Computed values

clean Co(0001), surface Co atom (bonded to 9 Co, and to F and Cl of the adsorbate; 0.2 Å above the adsorbate-free surface's top heavy atom) beside reacted ClF3 (split into Cl (on Co) and 3 × F (on Co)), coverage 1.19 per nm² by PBEsol ΔSCF on r2SCAN+rVV10 geometries (remark: its lab check passed, but had no case like this; its calibration, in a metal, may not carry over; other products may be lower; about the mean of a spin-split line) → Co 2p3/2 BE (vs. EF, one-point calibration to experiment) 778.13 eV
Si-terminated bare CoSi2(111) surface (outermost trilayer Si-Co-Si), surface Co atom (bonded to 7 Si, and to Ga of the adsorbate; 0.6 Å below the adsorbate-free surface's top heavy atom) beside reacted GaEt3 (split into C4H10Ga (on Co and Si) and C2H5 (on Si)), coverage 0.91 per nm² by RPBE ΔSCF on r2SCAN+rVV10 geometries (remark: its lab check passed, but had no case like this; its calibration, in a metal, may not carry over; other products may be lower) → Co 2p3/2 BE (vs. EF, one-point calibration to experiment) 778.38 eV